Simulation summary

Within DFT-r2SCAN, the (311) surface of ScB12 (Fm-3m) is found to have a surface energy of 2.91 J/m². The (10-12) facet of TiBeGe (P63/mmc, No. 194) was studied in DFT-r2SCAN, where its surface energy equals 1.64 J/m². Within DFT-r2SCAN, the (210) facet of aragonite-type neodymium orthoborate is found to have a surface energy of 0.95 J/m². Within DFT-r2SCAN, the (001) facet of Li2Ti3Pt2AuIn3 (I-4m2, No. 119) is found to have a surface energy of 1.72 J/m².